monoclinic Mo1 O7 Te1 Zn2 [P2_1]
functional: r2SCAN
average phonon frequency of the Zn atoms: 173 cm-1
average phonon frequency of the Mo atoms: 292 cm-1
average phonon frequency of the Te atoms: 181 cm-1
average phonon frequency of the O atoms: 431 cm-1